Crystal; Symmetry; System; Theory; Result
Sn3Si2; Imm2; -; PET-OMAD-S (machine-learned potential); lowest optical phonon at the zone centre (negative if imaginary) 31.01 cm⁻¹
NaLaRuH₆; F4̄3m, #216; [001], [110] shear strain component = +2.25%; r²SCAN; "lowest optical phonon at the zone centre (negative if imaginary) 151.4 cm⁻¹; mean electronic relative permittivity 4.912; long-wavelength refractive index (mean over directions) 2.216"
half-Heusler HfPtGe; F4̄3m, #216; uniaxially strained by +3.6% along [001], zero transverse strain; optB88-vdW; lowest optical phonon at the zone centre (negative if imaginary) 153.9 cm⁻¹
Co₂RuSi₂; I4/mmm, #139; (001) plane strained biaxially by +2%, remaining dimensions unchanged; GGA-PBEsol; lowest optical phonon at the zone centre (negative if imaginary) -49.11 cm⁻¹
SnO; Pca2₁, #29; P = 6 GPa; r2SCAN+rVV10; lowest optical phonon at the zone centre (negative if imaginary) 77.43 cm⁻¹
MgBiSbF₁₂; P1, #1; -1.5% biaxial strain parallel to (001); HSE06+D3(BJ); lowest optical phonon at the zone centre (negative if imaginary) 69.28 cm⁻¹
Sc₂HfTe₄; Cmmm, #65; +2% biaxial strain parallel to (001); rev-vdW-DF2; lowest optical phonon at the zone centre (negative if imaginary) 23.64 cm⁻¹
CaZrIr2; P4/mmm; -4.5% biaxial strain in the (001) plane, other dimensions held; HSE; lowest optical phonon at the zone centre (negative if imaginary) 99.25 cm⁻¹
Sr2PdAgN; P4/mmm; -; HSE03; lowest optical phonon at the zone centre (negative if imaginary) 38.28 cm⁻¹
MgAgP; P4/nmm, #129; -; r²SCAN; lowest optical phonon at the zone centre (negative if imaginary) 51.17 cm⁻¹
AuGaO₂; P6₃/mmc, #194; -; LDA; lowest optical phonon at the zone centre (negative if imaginary) 39.67 cm⁻¹
Cu2Al2SeS3; C2; -1% uniaxial strain along [010]; HSE; lowest optical phonon at the zone centre (negative if imaginary) 72.95 cm⁻¹
HfW₃S₆Te₂; P3m1, #156; -; rVV10; lowest optical phonon at the zone centre (negative if imaginary) 12.52 cm⁻¹
PdNi₄AlP; P4/mmm, #123; -; GGA-PBEsol; "lowest optical phonon at the zone centre (negative if imaginary) 136.0 cm⁻¹; resistivity from phonons at 300 K (in the basal plane) 14.84 μΩ cm; resistivity from phonons at 300 K (along c) 8.690 μΩ cm; electron-phonon coupling constant λ 0.100; electrons' mean free path at 300 K 24.95 nm"
Al₄SbN₃; P2₁, #4; -; r²SCAN; lowest optical phonon at the zone centre (negative if imaginary) 99.65 cm⁻¹
ScNi₅; F4̄3m, #216; -0.8% biaxial strain parallel to (111); GGA-PBEsol; lowest optical phonon at the zone centre (negative if imaginary) 97.37 cm⁻¹
NbMoSi₄; P4/mmm, #123; -; GGA-PBEsol; "lowest optical phonon at the zone centre (negative if imaginary) 185.9 cm⁻¹; resistivity from phonons at 300 K (in the basal plane) 13.35 μΩ cm; resistivity from phonons at 300 K (along c) 40.78 μΩ cm; electron-phonon coupling constant λ 0.197; electrons' mean free path at 300 K 13.19 nm"
Hg₃ZnSeTe₃; Pmm2, #25; +2.4% biaxial strain parallel to (001); PET-OMAD-S (machine-learned potential); lowest optical phonon at the zone centre (negative if imaginary) 20.78 cm⁻¹
CsRb3H4Po4; Imm2; -; PET-MAD-S 1.6 (machine-learned potential); lowest optical phonon at the zone centre (negative if imaginary) -87.09 cm⁻¹
CuAg₂In; I4/mmm, #139; -; GGA-PBEsol; lowest optical phonon at the zone centre (negative if imaginary) 85.78 cm⁻¹
RuPdCuGa; Pmmm, #47; -; GGA-PBEsol; "lowest optical phonon at the zone centre (negative if imaginary) 86.82 cm⁻¹; electron-phonon coupling constant λ 0.298; electrons' mean free path at 300 K 7.545 nm"
TaNbCo₄Al₆; I4/mmm, #139; -; PET-OMAD-S (machine-learned potential); lowest optical phonon at the zone centre (negative if imaginary) 119.7 cm⁻¹
ZnO; P42/mnm; -; GGA-PBEsol; lowest optical phonon at the zone centre (negative if imaginary) 48.05 cm⁻¹
AsTe3; P4/mmm; -; r²SCAN; lowest optical phonon at the zone centre (negative if imaginary) -35.79 cm⁻¹
YHfGa₆; P4/mmm, #123; -; PET-OMat-S (machine-learned potential); lowest optical phonon at the zone centre (negative if imaginary) 62.97 cm⁻¹
BaZnOSe; P3m1, #156; -; r²SCAN; "lowest optical phonon at the zone centre (negative if imaginary) 75.01 cm⁻¹; mean lattice thermal conductivity at 300 K 3.391 W/(m K); lattice thermal conductivity across the c axis at 300 K 3.664 W/(m K); lattice thermal conductivity along the c axis at 300 K 2.845 W/(m K); mean lattice thermal conductivity at 300 K with a single isotope of each element 3.420 W/(m K)"
VTaC; R3m, #160; -; HSE; lowest optical phonon at the zone centre (negative if imaginary) 184.9 cm⁻¹
Cs₂RbMg₃H₉; R3̄m, #166; -; r²SCAN; lowest optical phonon at the zone centre (negative if imaginary) 56.63 cm⁻¹
Mg6CdO7; Immm; -; GGA-PBEsol; "lowest optical phonon at the zone centre (negative if imaginary) 90.02 cm⁻¹; mean electronic relative permittivity 3.591; mean lattice thermal conductivity at 300 K 10.32 W/(m K); mean lattice thermal conductivity at 300 K with a single isotope of each element 10.63 W/(m K); long-wavelength refractive index (mean over directions) 1.895"
Li₂SnGeSe₃S; Cm, #8; -; r²SCAN; "lowest optical phonon at the zone centre (negative if imaginary) 50.79 cm⁻¹; mean electronic relative permittivity 7.308; long-wavelength refractive index (mean over directions) 2.703"
Al₂ScGaN₄; R3m, #160; -; PET-OMAD-S+D3(BJ) (machine-learned potential); "lowest optical phonon at the zone centre (negative if imaginary) 139.8 cm⁻¹; mean lattice thermal conductivity at 300 K 13.55 W/(m K); lattice thermal conductivity across the c axis at 300 K 16.08 W/(m K); mean lattice thermal conductivity at 300 K with a single isotope of each element 13.61 W/(m K)"
TiIrRuAl₆; P4mm, #99; -; GGA-PBEsol; lowest optical phonon at the zone centre (negative if imaginary) 92.79 cm⁻¹